At the HSE06 level, TbAgTe2 (space group P-421m) (under 1 GPa pressure) (remark: doubtful: the cells may be in different spin or electronic states, so their differences needn't come from the stated change) shows a calculated band gap of 1.56 eV. According to PET-OMat-S (machine-learned potential), SrMgZnGa2 (space group I-4m2) (at 2 GPa) has a volume of 21.6 Å³ per atom.